formula	symmetry	functional	stiffness coefficient c44 [GPa]	stiffness coefficient c55 [GPa]	stiffness coefficient c66 [GPa]	stiffness coefficient c14 [GPa]	stiffness coefficient c15 [GPa]	stiffness coefficient c16 [GPa]
C10H9Cl2HgN3	P-1	r²SCAN+rVV10	3.3	7.7	4.4	1.4	-0.4	0.5